Al$_{3}$BC$_{3}$ (space group P6$_{3}$/mmc, no. 194)
functional: AFQMC on cohesion (with the RPA's size correction)
auxiliary-field QMC cohesive energy E$_{coh}$: 5.76 eV/atom
fraction of the cohesive energy due to electron correlation: 28 %

Ba2MnAlN3 (space group P-1)
functional: r2SCAN meta-GGA
density: 5.62 g/cm³
energy above the lowest-energy combination of other phases: 102 meV/atom
E$_{coh}$ per atom: 4.52 eV/atom

SnCaGe$_{6}$Se$_{8}$ (space group Immm, no. 71)
functional: r2SCAN meta-GGA
bulk modulus K: 60 GPa

Zn$_{4}$IrC$_{3}$ (space group R$\bar{3}$m, no. 166)
functional: r2SCAN meta-GGA
E$_{form}$: 0.9 eV/atom

CuTaWO7 (space group P1)
functional: r2SCAN+rVV10
magnetic moment: 0.0 μB/atom

AgCs$_{5}$S$_{2}$(110) slab (space group P2$_{1}$/c, no. 14)
functional: r2SCAN meta-GGA
surface formation energy: 0.2 J/m^2

NiCo$_{3}$ (space group Pm$\bar{3}$n, no. 223), double counting: fixed, bands: r2scan, kelvin: 600
functional: r2SCAN+DMFT at 600 K with a fixed double counting
spectral weight on magnetic ions normalised to the total at the poorer edge of the DMFT energy gap, assigned 0 if there is no gap or a broad band sets it: 0.00 %
mean persistent Co moment (DMFT): 0.90 μ_B

tetragonal GaAgS$_{2}$
functional: the RPA on two polymorphs
RPA correction to the energy relative to the starting structure: 0.0 meV/atom
ΔE$_{RPA}$ relative to the initial structure: 0.0 meV/atom

Ca$_{3}$Si$_{4}$ (space group P6$_{3}$/m, no. 176)
functional: HSE06 hybrid DFT
calculated E$_{g}$^dir: 0.81 eV

CsHgBi (space group P21/m)
functional: r2SCAN meta-GGA
calculated bandgap: 0.8 eV

Co$_{3}$ZnN$_{4}$ (space group P$\bar{4}$3m, no. 215)
functional: r2SCAN meta-GGA
remark: the magnetic order is undecided
magnetic moment: 0.0 μB/atom

Ta$_{10}$NiCu$_{8}$F$_{60}$ (space group I4/m, no. 87)
functional: r2SCAN+U
calculated bandgap: 2.6 eV